Relaxed structures from a DFT study of interstitial Be at the 30° Shockley partial in Si (Fd-3m)

They can include metastable forms and reference structures, such as a clean host or a free molecule. Learned potentials proposed many of the starting structures, and made any amorphous part.

The defect in the perfect supercell (BeSi576), relaxed in r2SCAN:
577
Lattice="20.0042 -18.8602 0 20.0042 18.8602 0 0 0 15.3993" pbc="T T T"
Si 20.005 -16.499 0
Si 22.226 -15.714 0
Si 15.557 -13.361 0
Si 22.22 -13.358 0.001
Si 17.778 -12.573 0
Si 24.441 -12.574 0.001
Si 11.115 -10.218 0
Si 17.777 -10.215 0
Si 24.435 -10.217 0.001
Si 13.336 -9.43 0
Si 19.998 -9.428 0.001
Si 26.654 -9.435 0
Si 13.336 -7.072 0
Si 19.997 -7.07 0.001
Si 26.646 -7.079 0.006
Si 8.895 -6.287 0
Si 15.557 -6.284 0
Si 22.219 -6.286 0.002
Si 28.859 -6.29 0.006
Si 8.894 -3.929 0
Si 15.558 -3.926 0
Si 22.223 -3.928 0.001
Si 35.592 -3.913 0.006
Si 4.452 -3.144 0.001
Si 11.115 -3.14 0
Si 17.779 -3.138 0
Si 24.446 -3.144 0.001
Si 4.446 -0.787 0
Si 11.113 -0.783 0
Si 17.78 -0.779 0
Si 24.448 -0.787 0
Si 37.796 -0.779 0
Si 0.008 0.006 0
Si 6.667 -0.003 0
Si 13.335 0.006 0
Si 20.003 0.004 0
Si 26.672 -0.003 0
Si 33.343 -0.007 -0.001
Si 6.66 2.353 0.001
Si 13.333 2.365 -0.001
Si 20.004 2.361 0
Si 26.673 2.355 0
Si 33.341 2.352 -0.001
Si 8.88 3.137 0.001
Si 22.228 3.145 0
Si 28.896 3.138 0
Si 35.563 3.141 0
Si 8.868 5.491 -0.001
Si 22.23 5.503 0
Si 28.897 5.496 0
Si 11.084 6.271 0.006
Si 24.453 6.286 0.001
Si 31.118 6.284 0
Si 11.061 8.622 0.013
Si 17.817 8.648 0.005
Si 24.457 8.644 0.001
Si 13.268 9.405 0.006
Si 20.03 9.438 0.006
Si 26.679 9.429 0.001
Si 13.403 11.814 0.007
Si 20.022 11.793 -0.001
Si 26.679 11.787 0.001
Si 15.61 12.596 0.012
Si 22.241 12.576 0.001
Si 22.235 14.932 0.001
Si 18.891 -15.717 1.925
Si 18.888 -13.36 1.926
Si 25.55 -13.361 1.927
Si 14.446 -12.575 1.925
Si 21.109 -12.573 1.926
Si 14.445 -10.217 1.924
Si 21.106 -10.215 1.927
Si 27.756 -10.219 1.93
Si 10.006 -9.431 1.925
Si 16.666 -9.429 1.924
Si 23.327 -9.43 1.927
Si 29.974 -9.441 1.937
Si 10.006 -7.073 1.924
Si 16.666 -7.07 1.925
Si 23.324 -7.073 1.929
Si 29.975 -7.088 1.92
Si 12.227 -6.285 1.924
Si 18.887 -6.283 1.926
Si 25.545 -6.289 1.931
Si 32.201 -6.307 1.916
Si 5.563 -3.929 1.926
Si 12.226 -3.927 1.925
Si 18.889 -3.924 1.926
Si 25.557 -3.932 1.925
Si 32.236 -3.945 1.916
Si 7.784 -3.142 1.926
Si 14.447 -3.138 1.925
Si 21.113 -3.14 1.926
Si 27.783 -3.148 1.924
Si 34.457 -3.149 1.924
Si 1.115 -0.784 1.926
Si 7.781 -0.784 1.925
Si 14.447 -0.78 1.924
Si 21.114 -0.783 1.925
Si 27.784 -0.791 1.924
Si 34.454 -0.791 1.924
Si 3.337 0.001 1.926
Si 10.003 0.003 1.925
Si 16.668 0.011 1.923
Si 23.337 0.001 1.925
Si 30.009 -0.012 1.921
Si 36.677 -0.002 1.924
Si 30.009 2.348 1.923
Si 3.331 2.358 1.926
Si 9.999 2.361 1.924
Si 16.667 2.371 1.922
Si 23.339 2.358 1.925
Si 36.673 2.355 1.925
Si 5.552 3.142 1.926
Si 12.223 3.149 1.925
Si 18.893 3.149 1.924
Si 25.562 3.141 1.925
Si 32.23 3.138 1.924
Si 12.219 5.508 1.924
Si 18.893 5.506 1.924
Si 25.564 5.499 1.925
Si 32.229 5.497 1.924
Si 7.766 6.284 1.926
Si 14.44 6.303 1.916
Si 21.119 6.29 1.925
Si 27.787 6.283 1.925
Si 21.131 8.647 1.93
Si 27.789 8.641 1.925
Si 14.475 8.665 1.916
Si 16.701 9.446 1.919
Si 23.352 9.431 1.929
Si 16.702 11.8 1.936
Si 23.349 11.788 1.927
Si 18.92 12.577 1.929
Si 25.57 12.573 1.927
Si 18.906 14.934 1.926
Si 21.126 15.72 1.927
Si 15.556 -13.361 3.85
Si 17.777 -12.573 3.85
Si 11.116 -10.218 3.849
Si 17.774 -10.215 3.85
Si 13.336 -9.43 3.849
Si 13.336 -7.072 3.85
Si 8.898 -6.286 3.85
Si 15.556 -6.283 3.85
Si 8.895 -3.928 3.85
Si 15.558 -3.925 3.85
Si 28.894 -3.935 3.849
Si 35.569 -3.929 3.85
Si 31.121 -3.158 3.845
Si 11.116 -3.14 3.85
Si 17.778 -3.136 3.85
Si 24.447 -3.144 3.85
Si 11.114 -0.783 3.85
Si 17.778 -0.776 3.849
Si 24.449 -0.787 3.85
Si 31.121 -0.798 3.846
Si 37.788 -0.787 3.85
Si 0.002 0 3.85
Si 13.336 0.006 3.85
Si 20.003 0.005 3.85
Si 26.673 -0.004 3.85
Si 33.342 -0.005 3.849
Si 6.666 2.358 3.85
Si 13.334 2.364 3.849
Si 20.003 2.362 3.85
Si 26.674 2.354 3.85
Si 33.34 2.353 3.849
Si 8.888 3.145 3.85
Si 22.227 3.145 3.85
Si 28.898 3.135 3.849
Si 35.562 3.141 3.85
Si 15.555 3.157 3.847
Si 8.884 5.502 3.849
Si 15.555 5.517 3.845
Si 22.229 5.502 3.85
Si 28.898 5.494 3.849
Si 11.107 6.288 3.85
Si 17.782 6.294 3.848
Si 31.119 6.283 3.85
Si 11.109 8.643 3.848
Si 13.332 9.432 3.841
Si 13.339 11.787 3.841
Si 26.682 11.786 3.85
Si 15.563 12.575 3.847
Si 17.788 15.716 3.849
Si 20.002 -16.503 3.85
Si 22.224 -15.717 3.85
Si 22.22 -13.359 3.851
Si 24.441 -12.574 3.852
Si 24.435 -10.216 3.854
Si 19.994 -9.428 3.85
Si 26.655 -9.432 3.855
Si 19.994 -7.07 3.852
Si 26.662 -7.075 3.852
Si 22.215 -6.285 3.852
Si 28.886 -6.292 3.852
Si 22.223 -3.928 3.85
Si 4.452 -3.142 3.851
Si 4.448 -0.785 3.85
Si 6.67 0.001 3.85
Si 24.453 6.286 3.85
Si 24.461 8.644 3.852
Si 17.79 8.65 3.851
Si 20.014 9.434 3.852
Si 26.682 9.428 3.851
Si 20.02 11.79 3.855
Si 22.241 12.574 3.854
Si 22.235 14.932 3.851
Si 18.89 -15.717 5.775
Si 18.887 -13.36 5.775
Si 25.555 -13.359 5.775
Si 14.445 -12.575 5.775
Si 21.108 -12.573 5.775
Si 14.445 -10.217 5.775
Si 21.102 -10.215 5.775
Si 27.777 -10.216 5.775
Si 10.008 -9.431 5.775
Si 16.665 -9.428 5.775
Si 23.322 -9.429 5.775
Si 10.007 -7.073 5.775
Si 16.664 -7.07 5.775
Si 23.327 -7.072 5.775
Si 30.003 -7.076 5.775
Si 12.227 -6.285 5.775
Si 18.884 -6.282 5.775
Si 25.55 -6.288 5.775
Si 32.228 -6.291 5.775
Si 5.564 -3.929 5.775
Si 12.227 -3.927 5.775
Si 18.889 -3.923 5.775
Si 25.558 -3.931 5.775
Si 32.232 -3.935 5.775
Si 7.785 -3.142 5.775
Si 14.448 -3.138 5.775
Si 21.112 -3.14 5.775
Si 27.783 -3.149 5.775
Si 34.455 -3.146 5.775
Si 1.113 -0.786 5.775
Si 7.782 -0.784 5.775
Si 14.447 -0.78 5.775
Si 21.113 -0.783 5.775
Si 27.784 -0.791 5.775
Si 34.454 -0.789 5.775
Si 3.336 0.001 5.775
Si 10.003 0.003 5.775
Si 16.667 0.012 5.775
Si 23.337 0.001 5.775
Si 30.01 -0.013 5.775
Si 36.676 -0.002 5.775
Si 30.009 2.347 5.775
Si 3.332 2.358 5.775
Si 10 2.36 5.775
Si 16.666 2.372 5.775
Si 23.339 2.358 5.775
Si 36.673 2.355 5.774
Si 5.554 3.144 5.775
Si 12.223 3.148 5.775
Si 18.892 3.15 5.775
Si 25.563 3.141 5.775
Si 32.229 3.138 5.775
Si 12.221 5.505 5.775
Si 18.893 5.507 5.775
Si 25.564 5.499 5.775
Si 32.228 5.497 5.775
Si 7.773 6.287 5.775
Si 14.444 6.294 5.775
Si 21.118 6.29 5.775
Si 27.787 6.282 5.775
Si 14.449 8.649 5.775
Si 21.126 8.647 5.775
Si 27.792 8.64 5.774
Si 9.999 9.429 5.775
Si 16.673 9.434 5.775
Si 23.349 9.43 5.774
Si 16.672 11.79 5.774
Si 23.355 11.788 5.774
Si 18.899 12.575 5.775
Si 25.574 12.573 5.775
Si 18.899 14.931 5.774
Si 21.121 15.717 5.775
Si 20.002 -16.503 7.699
Si 22.224 -15.717 7.699
Si 15.556 -13.361 7.7
Si 22.22 -13.359 7.699
Si 17.777 -12.573 7.7
Si 24.441 -12.573 7.698
Si 11.116 -10.218 7.7
Si 17.774 -10.215 7.7
Si 24.435 -10.216 7.696
Si 13.336 -9.43 7.7
Si 19.994 -9.428 7.7
Si 26.655 -9.432 7.695
Si 13.336 -7.072 7.7
Si 19.994 -7.07 7.698
Si 26.662 -7.075 7.698
Si 8.898 -6.286 7.7
Si 15.556 -6.283 7.7
Si 22.215 -6.285 7.698
Si 28.886 -6.292 7.699
Si 8.895 -3.928 7.7
Si 15.557 -3.925 7.7
Si 22.223 -3.928 7.699
Si 28.894 -3.935 7.701
Si 35.569 -3.929 7.7
Si 31.121 -3.158 7.704
Si 4.452 -3.143 7.699
Si 11.116 -3.14 7.7
Si 17.778 -3.135 7.7
Si 24.447 -3.144 7.7
Si 4.448 -0.785 7.699
Si 11.114 -0.782 7.7
Si 17.778 -0.776 7.7
Si 24.449 -0.787 7.7
Si 31.121 -0.798 7.703
Si 37.788 -0.787 7.7
Si 0.002 0 7.7
Si 6.67 0.001 7.699
Si 13.336 0.006 7.7
Si 20.003 0.005 7.7
Si 26.673 -0.004 7.7
Si 33.342 -0.005 7.7
Si 6.666 2.358 7.7
Si 13.334 2.364 7.7
Si 20.003 2.362 7.7
Si 26.674 2.354 7.7
Si 33.34 2.353 7.7
Si 8.888 3.145 7.7
Si 22.227 3.145 7.7
Si 28.898 3.135 7.7
Si 35.562 3.141 7.7
Si 15.555 3.157 7.703
Si 8.884 5.502 7.7
Si 15.555 5.517 7.704
Si 22.229 5.502 7.7
Si 28.898 5.494 7.7
Si 11.107 6.288 7.7
Si 17.782 6.294 7.701
Si 24.453 6.286 7.699
Si 31.119 6.283 7.7
Si 11.109 8.643 7.702
Si 24.461 8.644 7.697
Si 17.79 8.65 7.698
Si 13.332 9.432 7.709
Si 20.014 9.433 7.698
Si 26.682 9.428 7.698
Si 13.34 11.787 7.709
Si 20.021 11.79 7.694
Si 26.682 11.786 7.699
Si 15.563 12.576 7.702
Si 22.241 12.575 7.695
Si 22.235 14.932 7.698
Si 17.788 15.717 7.7
Si 18.891 -15.717 9.624
Si 18.888 -13.36 9.624
Si 25.55 -13.361 9.623
Si 14.446 -12.575 9.625
Si 21.109 -12.573 9.624
Si 14.445 -10.217 9.625
Si 21.106 -10.215 9.623
Si 27.756 -10.219 9.62
Si 10.006 -9.431 9.625
Si 16.666 -9.429 9.625
Si 23.327 -9.43 9.623
Si 29.974 -9.441 9.613
Si 10.006 -7.073 9.625
Si 16.666 -7.07 9.625
Si 23.324 -7.073 9.621
Si 29.976 -7.087 9.63
Si 12.226 -6.285 9.625
Si 18.887 -6.283 9.624
Si 25.545 -6.289 9.62
Si 32.201 -6.307 9.634
Si 5.563 -3.929 9.623
Si 12.226 -3.927 9.625
Si 18.889 -3.924 9.624
Si 25.557 -3.932 9.625
Si 32.237 -3.945 9.633
Si 7.784 -3.142 9.624
Si 14.447 -3.138 9.625
Si 21.113 -3.14 9.624
Si 27.782 -3.148 9.626
Si 34.457 -3.149 9.625
Si 1.115 -0.784 9.624
Si 7.781 -0.785 9.625
Si 14.447 -0.78 9.626
Si 21.114 -0.783 9.624
Si 27.784 -0.791 9.625
Si 34.453 -0.791 9.625
Si 3.337 0.001 9.624
Si 10.003 0.003 9.625
Si 16.667 0.011 9.627
Si 23.337 0.001 9.624
Si 30.009 -0.012 9.628
Si 36.677 -0.002 9.625
Si 30.009 2.348 9.626
Si 3.331 2.358 9.624
Si 9.999 2.361 9.625
Si 16.667 2.371 9.628
Si 23.339 2.358 9.624
Si 36.673 2.355 9.624
Si 5.552 3.142 9.624
Si 12.223 3.149 9.625
Si 18.893 3.149 9.625
Si 25.562 3.141 9.624
Si 32.23 3.138 9.625
Si 12.219 5.507 9.625
Si 18.893 5.506 9.625
Si 25.564 5.499 9.624
Si 32.229 5.497 9.625
Si 7.766 6.284 9.624
Si 14.44 6.303 9.633
Si 21.119 6.29 9.624
Si 27.787 6.283 9.624
Si 21.131 8.647 9.619
Si 27.789 8.641 9.624
Si 14.475 8.665 9.634
Si 16.701 9.446 9.63
Si 23.352 9.431 9.62
Si 16.703 11.8 9.613
Si 23.349 11.788 9.622
Si 18.92 12.577 9.62
Si 25.57 12.573 9.623
Si 18.906 14.934 9.623
Si 21.126 15.72 9.623
Si 20.006 -16.499 11.549
Si 22.226 -15.714 11.549
Si 15.557 -13.361 11.549
Si 22.22 -13.358 11.549
Si 17.778 -12.573 11.549
Si 24.441 -12.574 11.549
Si 11.115 -10.218 11.55
Si 17.777 -10.215 11.549
Si 24.435 -10.217 11.549
Si 13.336 -9.43 11.55
Si 19.998 -9.428 11.549
Si 26.654 -9.435 11.55
Si 13.336 -7.072 11.55
Si 19.997 -7.07 11.549
Si 26.646 -7.079 11.544
Si 8.895 -6.286 11.549
Si 15.557 -6.284 11.55
Si 22.219 -6.285 11.548
Si 28.859 -6.29 11.544
Si 8.894 -3.928 11.549
Si 15.558 -3.926 11.55
Si 22.223 -3.928 11.549
Si 35.592 -3.913 11.543
Si 4.452 -3.144 11.549
Si 11.115 -3.141 11.549
Si 17.779 -3.138 11.55
Si 24.446 -3.144 11.549
Si 4.446 -0.787 11.549
Si 11.113 -0.783 11.55
Si 17.78 -0.779 11.55
Si 24.448 -0.787 11.549
Si 37.796 -0.779 11.549
Si 0.007 0.006 11.549
Si 6.667 -0.003 11.549
Si 20.003 0.004 11.55
Si 26.672 -0.003 11.549
Si 6.66 2.353 11.549
Si 20.005 2.361 11.549
Si 26.673 2.355 11.549
Si 33.341 2.352 11.55
Si 8.88 3.137 11.549
Si 22.228 3.145 11.549
Si 28.896 3.138 11.55
Si 35.563 3.141 11.55
Si 22.23 5.503 11.549
Si 28.897 5.496 11.549
Si 11.085 6.271 11.544
Si 24.453 6.287 11.549
Si 31.118 6.284 11.55
Si 11.061 8.622 11.537
Si 17.817 8.648 11.544
Si 24.457 8.644 11.548
Si 13.268 9.405 11.543
Si 20.03 9.438 11.543
Si 26.679 9.429 11.549
Si 13.404 11.813 11.543
Si 20.022 11.793 11.549
Si 26.678 11.787 11.549
Si 15.611 12.597 11.536
Si 22.241 12.576 11.548
Si 22.235 14.932 11.548
Si 28.892 -3.935 11.552
Si 31.121 -3.163 11.556
Si 31.123 -0.8 11.555
Si 13.335 0.006 11.55
Si 33.343 -0.006 11.55
Si 13.333 2.365 11.551
Si 15.553 3.159 11.555
Si 8.868 5.491 11.551
Si 15.555 5.522 11.556
Si 17.784 6.294 11.552
Si 17.804 15.728 11.551
Si 18.893 -15.715 13.475
Si 18.889 -13.358 13.474
Si 25.548 -13.362 13.475
Si 14.446 -12.575 13.474
Si 21.11 -12.572 13.474
Si 14.446 -10.217 13.474
Si 21.107 -10.214 13.475
Si 27.76 -10.221 13.475
Si 10.005 -9.431 13.474
Si 16.667 -9.429 13.474
Si 23.328 -9.43 13.475
Si 29.988 -9.435 13.475
Si 10.005 -7.073 13.474
Si 16.667 -7.071 13.474
Si 23.326 -7.072 13.475
Si 29.945 -7.079 13.475
Si 12.226 -6.285 13.474
Si 18.888 -6.283 13.475
Si 25.547 -6.29 13.475
Si 32.157 -6.31 13.475
Si 5.561 -3.93 13.474
Si 12.226 -3.927 13.474
Si 18.89 -3.925 13.475
Si 25.555 -3.932 13.475
Si 32.264 -3.937 13.474
Si 7.783 -3.144 13.474
Si 14.447 -3.139 13.475
Si 21.113 -3.141 13.475
Si 27.779 -3.147 13.475
Si 34.486 -3.144 13.474
Si 1.116 -0.783 13.474
Si 7.779 -0.787 13.474
Si 14.447 -0.78 13.475
Si 21.114 -0.783 13.475
Si 27.783 -0.79 13.474
Si 34.46 -0.788 13.474
Si 3.337 0.001 13.474
Si 10 0.001 13.475
Si 16.668 0.008 13.475
Si 23.337 0 13.475
Si 30.007 -0.008 13.474
Si 36.681 0.001 13.474
Si 3.331 2.357 13.474
Si 9.995 2.357 13.475
Si 16.669 2.367 13.475
Si 23.339 2.358 13.474
Si 30.008 2.351 13.474
Si 36.676 2.358 13.474
Si 5.552 3.142 13.475
Si 12.216 3.146 13.475
Si 18.893 3.148 13.474
Si 25.562 3.142 13.474
Si 32.229 3.139 13.474
Si 12.19 5.502 13.475
Si 18.897 5.506 13.474
Si 25.563 5.499 13.474
Si 32.229 5.497 13.474
Si 7.762 6.284 13.475
Si 14.411 6.296 13.475
Si 21.121 6.291 13.474
Si 27.786 6.284 13.474
Si 21.129 8.648 13.474
Si 27.788 8.642 13.474
Si 14.519 8.668 13.474
Si 16.731 9.438 13.474
Si 23.35 9.431 13.474
Be 13.337 10.61 13.474
Si 16.688 11.793 13.474
Si 23.349 11.788 13.474
Si 18.915 12.579 13.474
Si 25.569 12.573 13.474
Si 18.91 14.934 13.474
Si 21.128 15.72 13.474
Si 28.892 -3.935 15.396
Si 31.121 -3.163 15.393
Si 31.123 -0.8 15.394
Si 15.553 3.159 15.394
Si 15.555 5.522 15.393
Si 17.785 6.293 15.396
Si 17.804 15.728 15.397
